CaOCl (C2/m)
functional: MACE-MPA-0+D3(BJ) (machine-learned potential)
remark: without LO-TO splitting
maximum zone-center phonon frequency (no LO-TO splitting): 939 cm^-1

Ti2GaSi3 (Amm2)
functional: PET-OMAD-S (machine-learned potential)
remark: without LO-TO splitting
maximum zone-center phonon frequency (no LO-TO splitting): 436 cm^-1

CsVCl6 (C2/m)
functional: PET-OMAD-S (machine-learned potential)
remark: without LO-TO splitting
maximum zone-center phonon frequency (no LO-TO splitting): 343 cm^-1

CdSb2 (P-3m1)
functional: PET-MAD-S 1.6 (machine-learned potential)
remark: without LO-TO splitting
maximum zone-center phonon frequency (no LO-TO splitting): 144 cm^-1

GaTeSiAs (P3m1)
functional: rev-vdW-DF2
remark: without LO-TO splitting
maximum zone-center phonon frequency (no LO-TO splitting): 415 cm^-1

SrAgIn2Sn (I4mm)
functional: DFT (r2SCAN)
remark: without LO-TO splitting
maximum zone-center phonon frequency (no LO-TO splitting): 170 cm^-1

TiIr2In (P4/mmm)
functional: MACE-MPA-0 (machine-learned potential)
remark: without LO-TO splitting
maximum zone-center phonon frequency (no LO-TO splitting): 253 cm^-1

Ta2MoGe2Si4 (C2)
functional: DFT (PBEsol)
remark: without LO-TO splitting
maximum zone-center phonon frequency (no LO-TO splitting): 413 cm^-1

BeCdHgTe3 (Cm)
functional: DFT (PBEsol)
remark: without LO-TO splitting
maximum zone-center phonon frequency (no LO-TO splitting): 443 cm^-1

Hf6VZn5 (Cmmm)
functional: SevenNet-0 (machine-learned potential)
remark: without LO-TO splitting
maximum zone-center phonon frequency (no LO-TO splitting): 154 cm^-1

MgCu5 (C2/m)
functional: PET-OMAD-S (machine-learned potential)
remark: without LO-TO splitting
maximum zone-center phonon frequency (no LO-TO splitting): 319 cm^-1

Cu2GeSe3 (Cmc21)
functional: DFT (PBEsol)
remark: without LO-TO splitting
maximum zone-center phonon frequency (no LO-TO splitting): 271 cm^-1